| Compound | System | Method | Remark | 0 K thermochemical threshold energy [eV] |
|---|---|---|---|---|
| gas-phase dissociative ionization e⁻ + GaMe3(NMe3) → GaMe2(NMe3) + CH3⁺ + 2 e⁻ | - | r²SCAN-D4//ωB97X-D3(BJ) | not checked against measurements | 13.23 |
| the gas-phase dissociative electron attachment e⁻ + TiCl3(StBu) → TiCl2(StBu) + Cl⁻ | - | B2GP-PLYP-D3(BJ)//ωB97X-D3(BJ) | not checked against measurements | 0.70 |
| the gas-phase dissociative ionization e⁻ + FeOCl2 → FeOCl⁺ + Cl + 2 e⁻ | - | r²SCAN-D4//ωB97X-D3(BJ) | not checked against measurements | 12.82 |
| gas-phase EI fragmentation Cu(C2H4) + e⁻ → [C2H4]⁺ + Cu + 2e⁻ | - | ωB97M-V//ωB97X-D3(BJ) | not checked against measurements | 10.46 |
| the gas-phase ion-pair formation e⁻ + HfCl(NMe2) → Hf(NMe2)⁺ + Cl⁻ + e⁻ | - | ωB97M-V//ωB97X-D3(BJ) | not checked against measurements; the spin-orbit correction may lower a closed shell slightly too much | 7.55 |
| electron-attachment-induced OCH2CF3 loss from gas-phase InCl2(OCH2CF3) giving InCl2⁻ | - | B2GP-PLYP-D3(BJ)//ωB97X-D3(BJ) | not checked against measurements | -0.19 |
| gas-phase ion-pair formation e⁻ + Hf(NH2)(NMe2)3 → Hf(NMe2)3⁺ + NH2⁻ + e⁻ | - | r²SCAN-D4//ωB97X-D3(BJ) | not checked against measurements | 9.12 |
| electron-attachment-induced OH loss from gas-phase SO(OH) giving SO⁻ | - | PBE0-D3(BJ)//ωB97X-D3(BJ) | not checked against measurements | 1.81 |
| electron-impact cracking of WF5(NH2) gas to WF4(NH2)⁺ + F + 2e⁻ | - | B2GP-PLYP-D3(BJ)//ωB97X-D3(BJ) | not checked against measurements | 12.85 |
| gas-phase ion-pair formation e⁻ + PtMe2(cod) → PtMe(cod)⁺ + CH3⁻ + e⁻ | cod: 1,5-cyclooctadiene | r²SCAN-D4//ωB97X-D3(BJ) | not checked against measurements | 8.92 |
| electron-induced heterolytic cleavage GaCl(OH2) → Ga(OH2)⁺ + Cl⁻ in the gas phase | - | r²SCAN-D4//ωB97X-D3(BJ) | not checked against measurements | 6.58 |
| gas-phase dissociative ionization e⁻ + norbornadiene → C7H7⁺ (SMILES C1=CC2C=C[C]1C2) + H + 2 e⁻ | parent molecule: bicyclo[2.2.1]hepta-2,5-diene | PBE0-D3(BJ)//ωB97X-D3(BJ) | - | 11.82 |
| negative-ion formation pathway Mo(PF3) + e⁻ → PF3⁻ + Mo in the gas phase | - | B2GP-PLYP-D3(BJ)//ωB97X-D3(BJ) | not checked against measurements; a ground state's spin is unsure | 0.61 |
| gas-phase negative ion formation via e⁻ + SnF3 → SnF2 + F⁻ | - | PBE0-D3(BJ)//ωB97X-D3(BJ) | not checked against measurements | -0.66 |
| electron-impact cracking of PH2Cl gas to PHCl⁺ + H + 2e⁻ | - | CCSD(T)//ωB97X-D3(BJ) | not checked against measurements | 12.31 |
| gas-phase dissociative ionization e⁻ + BMe(OH2) → B(OH2)⁺ + CH3 + 2 e⁻ | - | CCSD(T)//ωB97X-D3(BJ) | not checked against measurements | 10.06 |
| the gas-phase dissociative ionization e⁻ + HfF(NMe2) → HfF + NMe2⁺ + 2 e⁻ | - | PBE0-D3(BJ)//ωB97X-D3(BJ) | not checked against measurements; a ground state's spin is unsure; the ion is taken intact, though it has a lower isomer | 12.51 |
| dissociative electron attachment to gas-phase AlH2Cl yielding AlH2⁻ + Cl | - | PBE0-D3(BJ)//ωB97X-D3(BJ) | not checked against measurements | 4.01 |
| dissociative electron attachment to gas-phase SnS2 yielding SnS⁻ + S | - | B2GP-PLYP-D3(BJ)//ωB97X-D3(BJ) | not checked against measurements | 1.41 |
| gas-phase dissociative ionization e⁻ + Co(allyl)(CO)2 → Co(CO)2 + allyl⁺ + 2 e⁻ | - | r²SCAN-D4//ωB97X-D3(BJ) | not checked against measurements | 11.10 |
| the gas-phase dissociative electron attachment e⁻ + NiClBr → NiBr + Cl⁻ | - | B2GP-PLYP-D3(BJ)//ωB97X-D3(BJ) | not checked against measurements | -0.33 |
| gas-phase dissociative electron attachment e⁻ + GeMe(SiH3) → GeMe⁻ + SiH3 | - | r²SCAN-D4//ωB97X-D3(BJ) | not checked against measurements | 1.30 |
| gas-phase dissociative ionization e⁻ + HfCpF → HfF⁺ + Cp + 2 e⁻ | - | B2GP-PLYP-D3(BJ)//ωB97X-D3(BJ) | not checked against measurements | 11.55 |
| Ge(OAc)⁺ + OAc⁻ channel in the electron-impact ion-pair dissociation of gas-phase Ge(OAc)2 | - | B2GP-PLYP-D3(BJ)//ωB97X-D3(BJ) | not checked against measurements | 7.74 |